Calculated properties

| Formula | Case | Functional | Remark | Result |
|---|---|---|---|---|
| non-crystalline Si2N2O with 1.7 NH2, 3.4 OH and 3.4 NH terminations per nm² | surface N atom (bonded to 3 H and Si; donating an H bond to Cl, donating an H bond to N; 0.5 Å below the adsorbate-free surface's top heavy atom) beside intact adsorbed BCl3, surface coverage 0.85 nm⁻² | r²SCAN ΔSCF on r²SCAN+rVV10 geometries | its lab check passed, but had no case like this; one small patch, and a learned potential made the glass; the surface is metastable, as it has a lower form; a bond of the surface opens | core-level N 1s binding energy (from the vacuum level of the adsorbate-free surface, calibrated to one measured line) 406.28 eV; core-level N 1s binding-energy shift (relative to the substrate's own line) 4.08 eV; initial-state part of the N 1s shift (relative to the substrate's own line) 3.17 eV; final-state (screening) part of the N 1s shift (relative to the substrate's own line) 0.91 eV |
| amorphous ternary oxide containing gallium and zinc in a mole ratio of 1 to 5 | Zn atom (bonded to 4 O; 3.91 Å from the defect) at an O vacancy with one H 2.6 Å away (charge -1; as H on metal; the missing O was bonded to 1 Ga and 2 Zn; the metals nearest to the vacant site are Zn at 1.4 Å, Zn at 1.5 Å, Zn at 1.8 Å, Ga at 2.5 Å and Zn at 2.9 Å) | LAK on r²SCAN geometries | such values missed their lab check; a learned potential made the glass; it may ionize in a larger cell; metals trap two of the electrons, and in HSE06 such forms are almost never as stable as charge +1 | quadrupole coupling C_Q of ⁶⁷Zn -15.0 MHz |